Q: What does r2SCAN+rVV10 give for the reaction [C2H5S]* + HfCl4 → Cl* + [C2H5S]HfCl3 at a full inhibitor layer of ethanethiol (bound by EtSH → C2H5S* + ½ H2; 6.1 per nm²) on W (110), bare (slab cell with a surface area of 1.48 nm²) (remark: not checked against measurements; the separated products may be too high)?
A: The E(separated products) − E(separated reactants) is 1.50 eV.

Task: estimate the RPBE//rev-vdW-DF2 result for the reaction CH3OH* + Br* → CH3O* + HBr* on Mo(110) precovered with 5.3 Br per nm² (1.12 nm² cell) (remark: not checked against measurements; the layer rearranges into a higher form than its reference, and a lower one may exist).
Answer: reaction energy for separately adsorbed reactants and products 0.95 eV

Task: estimate the rev-vdW-DF2 on r2SCAN+rVV10 geometries result for one CO2 molecule in hydrogenated amorphous silicon nitride (SiN:H) with 20% H (modelled as Si44N62H26) (at one cell's lowest site, centred 2.11 Å from the nearest atom of the undisturbed glass, closest contact O to H 2.07 Å) (remark: not checked against measurements; the glass is a bond-switching model; for the intact gas, which may also react with the glass).
Answer: gas insertion energy E_ins (w.r.t. the free gas, negative for binding) -0.06 eV

Task: estimate the DD-r2SCAN result for the Hf(In)-Li(Zn) complex in monoclinic IGZO (InGaZnO4) [P2/m, #10] (cation-ordered structure, lowest-energy configuration for each charge state) (remark: the pair may not be bound; the supercell may bias an open shell's anisotropy; not checked against measurements).
Answer: linear strain dependence of the formation energy under in-plane biaxial tension on (001), defect charge +2, Fermi level pinned at the valence band edge 111 meV/% and rate of change of formation energy with axial tensile strain, stress applied along [100] only, charge +2, electron chemical potential at the valence band maximum -1 meV/%

Task: estimate the scalar-relativistic LDA result for a two-atom system of uncharged H and Bi in free space (lowest-lying state found, measured from the free-atom dissociation limit) (remark: not checked against measurements; lacks spin-orbit coupling, which matters here).
Answer: interaction energy at a separation of 1.1 Å 5.758 eV, interaction energy at a separation of 1.2 Å 2.327 eV, interaction energy at a separation of 1.3 Å 0.107 eV, interaction energy at a separation of 1.4 Å -1.301 eV and interaction energy at a separation of 1.5 Å -2.161 eV

Q: What does r2SCAN on HSE06 geometries give for the Sn(Si)-V(O) complex in low quartz (silica) (spin-1/2 center with charge +1 and roughly C1 symmetry) (remark: this charge is never the stable one)?
A: The total spin population on the O atoms is 0.37 electrons, the total spin population on the Si atoms is 0.02 electrons and the total spin population on the Sn atoms is 0.61 electrons.

Q: What does r2SCAN+rVV10 give for GeCl4 on clean Ru(0001) (coverage 0.99 per nm², reacted: split into GeCl (on Ru) and 3 × Cl (on Ru), 3 Ge-Cl bonds opened)?
A: The shortest bond from adsorbate Cl to surface Ru is 2.44 Å and the shortest bond from adsorbate Ge to surface Ru is 2.43 Å.

Task: estimate the ωB97X-D3(BJ) result for the gas-phase insertion SiH4 + SiH2 → Si2H6.
Answer: transition-state entropy at 298 K and 1 bar (relative to the separated reactants, singlet path) -121.7 J/(mol K) and zero-point contribution to the transition-state enthalpy (relative to the separated reactants, singlet path) 13.0 kJ/mol

Q: What does r²SCAN give for vacancy-assisted Au migration in cubic nickel monoaluminide (NiAl) [Pm-3m, #221] (substitutional on the Al site, paired with V_Al) (remark: not checked against measurements; activation energies built on it missed their lab check)?
A: The E_m (3D) is 2.64 eV and the maximum saddle-point energy of the dopant-moving jumps, with the lowest dopant–vacancy pair as zero is 2.64 eV.

Q: What does RPBE//rev-vdW-DF2 give for the step TiBr4* + H* → TiBr3* + HBr* on the Si-terminated (111) facet of the C54 phase of TiSi2 (remark: this method puts whole depositions too far uphill)?
A: The reaction energy for separately adsorbed reactants and products is 0.74 eV.

Q: What does r²SCAN give for an N dangling bond (back-bonded to two Si atoms) with added H near the Si3N4/Si(001) interface (in the amorphous Si3N4, 0.4 Å away from interface 1) (remark: one site in one model; this method missed its lab check)?
A: The N–H bond length in charge state 0 is 1.014 Å, the harmonic ν(N-H) at charge state 0 is 3489 1/cm, the anharmonic N-H stretch vibration wavenumber, q = 0 is 3329 1/cm, the harmonic N-D stretching-mode wavenumber in the 0 charge state is 2549 1/cm and the anharmonic N–D stretching-mode wavenumber (q = 0) is 2463 1/cm.

Task: estimate the r2SCAN+rVV10 result for octylphosphonic acid adsorbed on amorphous Al2O3 with 7.2 OH/nm² (slab cell with a surface area of 2.22 nm²) (remark: includes a surface proton's move; one patch of a glass that a learned potential made; the slab has a lower form).
Answer: Δμ_z of the cell on adsorption, with z along the outward normal and positive meaning positive end outward 0.34 e Å, ZPE correction to the adsorption energy 0.09 eV and entropy of adsorption in the harmonic approximation at 250 °C and 1 bar -282 J/(mol K)

Task: estimate the rev-vdW-DF2 result for an ordered monolayer of the alkyne C10H18 (R-C≡CH → RCC* + ½ H2, R = octyl) on bare (111)-oriented gold surface (3.92 molecules/nm², 2 per cell) (remark: this kind of calculation missed its lab check; such changes were mostly too negative; without the herringbone reconstruction).
Answer: work function change upon coating -1.90 eV

Task: estimate the r2SCAN+rVV10 result for a free-standing (101) film of 8 cation layers cut from polar orthorhombic (Pca21) HfO2 (polar axis c, with 3 × (O replaced by 2 F) on each face per 36 Å² cell) (remark: not checked against measurements; includes the effect of the field from its faces' net charge; it may have no barrier to the lower form; only metastable).
Answer: excess stress per surface in the direction of the 5.01 Å cell edge (positive values tensile) 0.41 N/m, half the slab's total excess 2D stress perpendicular to the 5.01 Å lattice vector (tensile positive) 0.05 N/m and magnitude of the excess shear force per unit length per face along the 5.01 Å cell edge 0.52 N/m

Task: estimate the r²SCAN result for interstitial B at the coincidence interface of RuAl(110) with Ta-terminated WC-type TaN(0001) (interfacial solute density of one atom per 1.51 nm², 6:10 surface cells in coincidence at 24.7°, TaN side strained by 1.6% and -0.5%) (remark: this method missed its lab check; an idealized interface, with no sites tried inside the TaN; its electronic state is unsure; the host has moments that may be an artifact; the conductor would break within itself first).
Answer: Rice-Wang ΔW_sep per solute, solute retained on the cleaved TaN surface (< 0 embrittling) -0.25 eV and solute effect on work of separation, ΔW_sep per unit area, solute on the TaN cleavage surface -0.03 J/m²

Q: What does PBE0-D3(BJ)/SMD//B3LYP-D4 give for aqueous Si-O scission with H3PO4 as the etching species (Si(OSiH3)2Cl-OSiH3 cluster for SiO2) (3 additional explicit water molecules, 1 M etchant, associative mechanism) (remark: this method missed its lab check)?
A: The largest free energy barrier at 25 °C measured from the reactants or any preceding minimum is 71.5 kJ/mol and the log10 of the Eyring rate constant per bond (s⁻¹) at 25 °C and 1 M etchant is 0.3.

Task: estimate the HSE result for a N(O) center in monoclinic HZO (HfZrO4) [Pc, #7] (polar orthorhombic phase, Hf and Zr in alternate (001) planes, charge 0, spin 1/2, on the O site with 2 Hf and 1 Zr at a mean 2.11 Å, about C1 symmetry, nucleus: O with 2 Zr at 2.03 to 2.15 Å and 1 Hf at 2.13 Å, 2.82 Å from the atom with the most spin) (remark: this charge is never the stable one).
Answer: principal component of A(¹⁷O) with the smallest absolute value -5.16 MHz, oxygen-17 hyperfine interaction tensor eigenvalue with the middle absolute value -5.26 MHz, ¹⁷O principal hyperfine coupling constant (largest in magnitude) -17.6 MHz and core-polarisation term of the isotropic ¹⁷O HFCC 3.20 MHz

Q: What does HSE06 on r2SCAN+rVV10 geometries give for polar orthorhombic Hf0.5Zr0.5O2 (space group 29) with cation-site Ca at 3.12% and compensating O vacancies on 1.56% of the O sublattice ((001) film, equibiaxial strain +3%, one SQS realization (Zr16Hf15CaO63), lowest unconstrained path found for polarization switching in 32 f.u.)?
A: The theoretical band gap (at the transition state) is 5.10 eV.

Task: estimate the ωB97X-D3(BJ) result for gaseous ScO(OH)⁺ (doublet, cation of: hydroxooxoscandium).
Answer: Hirshfeld charge on Sc 1.30 e, Hirshfeld charge q of the O atom bonded only to the central Sc -0.19 e, Hirshfeld charge on the OH ligand -0.11 e, net Hirshfeld spin population at the Sc site 0.03, net Hirshfeld spin population at the lone O ligand of the central Sc 0.94 and Hirshfeld ρ_s(OH ligand) 0.03

Q: What does transition-state theory on r2SCAN+rVV10 give for MoCl5 adsorbed on a full inhibitor layer of bis(dimethylamino)dimethylsilane (bound by SiMe2(NMe2)2 → SiC4H12N* + C2H6N*; 1.1 per nm²) on TiN(100) (clean surface) (slab cell with a surface area of 1.78 nm²) (remark: not checked against measurements; with estimated vibrations)?
A: The activation energy of non-dissociative desorption at 400 °C (Arrhenius) is 4.53 eV, the log10 of the pre-exponential factor for molecular desorption in s⁻¹ at 400 °C is 19.3, the log10 of the rate coefficient for molecular desorption in s⁻¹ at 250 °C is -24.4, the log10 of the rate coefficient for molecular desorption in s⁻¹ at 400 °C is -14.7 and the log10 of the rate coefficient for molecular desorption in s⁻¹ at 550 °C is -8.5.

Task: estimate the ωB97X-D3(BJ) result for gaseous ZnCl(dmae)⁺ (doublet, rearranged, cation of: chloro(2-dimethylaminoethoxo)zinc).
Answer: Hirshfeld charge on Zn 0.64 e, Hirshfeld charge on Cl -0.23 e, net Hirshfeld spin population at the Zn site 0.00 and net Hirshfeld spin population at the Cl site 0.00

Task: estimate the r2SCAN+rVV10//rev-vdW-DF2 result for BBB* on Si-terminated PtSi(011) (setting with b < a < c) (remark: the same calculation in rev-vdW-DF2 missed its lab check).
Answer: ΔE_f [BH3(g)/H2(g) reference] -0.48 eV

Q: What does r2SCAN-D4//ωB97X-D3(BJ) give for the ZrF⁺ + NH2 + 2e⁻ channel in electron ionization of gas-phase ZrF(NH2) (remark: not checked against measurements; a ground state's spin is unsure)?
A: The 0 K thermochemical limit for the reaction is 10.96 eV.

Task: estimate the LAK + Boltzmann transport result for Al-terminated θ-CuAl2(001) with one adsorbed H atom per cell (144 Å² surface cell) (remark: the same calculation in r2SCAN missed its lab check on pure metals).
Answer: diffusivity of surface scattering, 1 - p (0 if perfectly specular) 0.221, surface-scattering contribution to the resistivity–thickness product per surface, thick-film limit 4.48 μΩ cm nm, diffuse scattering cross section per defect 6.0 Å² and added resistivity × thickness versus the clean surface, scaled to one defect per nm² 1.22 μΩ cm nm

Q: What does BEEF-vdW on rescaled rev-vdW-DF2 geometries give for substitutional F at the Mo site 1.2 Å below the Si-terminated (10-11) surface of hexagonal MoSi2 (F moves off-site on relaxation) (remark: the same calculation in rev-vdW-DF2 missed its lab check on pure metals; metastable, as the impurity lies lower away from the site)?
A: The formation energy of substitutional F on the Mo site relative to HF(g) − 1/2 H2(g) and Mo(s) is 1.61 eV and the segregation energy relative to the equivalent site 4.6 Å below the surface (negative if this site is favored) is -2.33 eV.

Q: What does scalar-relativistic ωB97M-V give for a two-atom system of uncharged Nb and Cd in free space (lowest-lying state found, measured from the free-atom dissociation limit) (remark: not checked against measurements)?
A: The interaction energy at a separation of 0.7 Å is 969.8 eV, the interaction energy at a separation of 0.8 Å is 571.6 eV, the interaction energy at a separation of 0.9 Å is 345.4 eV, the interaction energy at a separation of 1 Å is 216.4 eV, the interaction energy at a separation of 1.1 Å is 140.0 eV and the interaction energy at a separation of 1.2 Å is 92.72 eV.

Task: estimate the HSE result for wurtzite Al0.75Sc0.25N doped with Ca on 6.25% of cation sites and charge-compensated by vacancies on 2.08% of the N sites (zero stress, one Al33Sc12Ca3N47 special quasirandom structure (SQS)) (remark: this method missed its lab check).
Answer: theoretical band gap (counting any defect levels) 3.28 eV

Q: What does r²SCAN give for an O atom (bonded to 3 In and 1 Zn; 3.27 Å from the defect) at an O vacancy holding two H (charge +2; as one H on metal and a hydroxyl; the missing O was bonded to 2 In, 1 Ga and 1 Zn; nearest metals In at 2.1 Å, Zn at 2.2 Å, In at 2.2 Å, Ga at 2.4 Å and Ga at 3.7 Å) in amorphous mixed oxide of indium, gallium and zinc in the atomic proportions 10:1:1 (remark: not checked against measurements; a learned potential made the glass; without the cell's charged background, about 0.2 eV higher per unit of positive charge; with the core hole its sign may differ)?
A: The initial-state O 1s core-level shift (CLS) from the mean O binding energy in the defect-free film is 0.03 eV and the initial-state O 1s core-level shift (CLS) from the same atom's binding energy in the pristine structure is 0.01 eV.

Task: estimate the r2SCAN+rVV10 result for a shorted capacitor of polar (Pca21) ZrO2 (111) between N-ended MoN(0001) electrodes (6 cation planes thick, NiAs-type MoN strained to fit the film, abrupt single-domain model, polarization counted from cubic fluorite) (remark: not checked against measurements; the film became distorted at an interface).
Answer: bulk value of the average out-of-plane cation–anion polar shift 0.17 Å

Q: What does r2SCAN+rVV10//rev-vdW-DF2 give for COH* on the Ni-terminated δ-Ni2Si(100) surface (axes b < a < c) (remark: the same calculation in rev-vdW-DF2 missed its lab check)?
A: The formation energy taking CH4(g), H2O(g) and H2(g) as reference states is 2.33 eV.

Task: estimate the RPBE result for 4-atom Ru nanocluster on bare Si-Co-Si-terminated CoSi2(111) (no reaction with the surface) (remark: the same calculation in r2SCAN+rVV10 missed its lab check; its magnetic state differs between methods; the flat form isn't level).
Answer: energy of the heaped or upright form less the flat-lying form 5.05 eV

Q: What does GGA-PBEsol give for an isolated Rh adatom on Rh(111) with 0.25 ML O (remark: not checked against measurements; the added element's arrangement is assumed)?
A: The lowest hopping diffusion barrier is 0.395 eV.